Within r2SCAN, Mo substituting for Ti at the (113) twin boundary in C54 TiSi2 (most stable site, one solute atom per 0.72 nm², with a the shortest axis and c the longest) is found to have a minimum Mo-Si distance from the solute of 2.46 Å, a minimum Mo-Ti distance from the solute of 3.12 Å, a net Bader charge of the Mo solute of 0.08 e and a V_Voronoi of the Mo solute of 14.3 Å3.
Within r2SCAN, Mo replacing Si at the (114)[1-10] STGB in C11b WSi2 (site of lowest segregation energy, one solute atom per 0.82 nm²) is found to have a minimum Mo-Si distance from the solute of 2.31 Å, a minimum Mo-W distance from the solute of 2.66 Å, a net Bader charge of the Mo solute of 0.02 e, a magnetic moment of the Mo solute (Hirshfeld) of 0.00 μ_B and a V_Voronoi of the Mo solute of 13.9 Å3.